First-principles data

Formula, Space group, Case, Functional, Remark, Net spin moment of the cell [μB], Largest spin moment on one atom [μB]
Cd1 O2 Zn1, P3m1, "Cu_Zn (site 2 of 2), 1 of 8 replaced", PBE, -, 1.062, 0.565
Mg2CdZn2O5, R3m, "Fe substituting for Zn (site 2 of 2), 25% Fe", PBEsol, "doubtful: the moment doesn't fit the electron count, so bands are partly filled on this k-mesh", 4.205, 3.632
rocksalt barium oxide, -, "La_Ba, 1 of 16 replaced", LAK, "doubtful: the moment doesn't fit the electron count, so bands are partly filled on this k-mesh", 0.778, 0.017
monoclinic NaOH, P21/m, "F substituting for O, under +0.75% of biaxial strain in the (010) plane, 12.5% F", PBEsol, -, 1, 0.235
Al2 As1 P1, P3m1, "H_i (q = 0), 36-atom supercell", AM05, doubtful, 0.500, 0.131
Ga3 In1 Se4, -, "Hg_In in a sheet, 1 of 4 replaced", PBE, doubtful, 0.500, 0.034
C6 Ge2 Pb3 Si1, P31m, "V_Pb (q = 0), 36-atom supercell", PBE, "doubtful: the moment doesn't fit the electron count, so bands are partly filled on this k-mesh", 1.778, 0.436
Al4 Nb3 O16 Ta1, Immm, "V_Al (q = 0) (site 1 of 2), 24-atom supercell", PBEsol, "doubtful: the moment doesn't fit the electron count, so bands are partly filled on this k-mesh", 2.656, 0.329
rocksalt lithium chloride, -, "Zn_Li, 1 of 27 replaced", PBEsol, -, 1, 0.371
S1 Sb2 Te2, P3m1, "V_Sb (q = 0) (site 5 of 6), 45-atom supercell", HSEsol, doubtful, 0.003, 0.003
Zn3SSe2, P3m1, "P substituting for S, 1 in 4", LDA, doubtful, 0.371, 0.104
Al2 Hf1 Mg1 O6, Imm2, "Bi_Mg, 1 of 4 replaced", PBE, -, 1, 0.215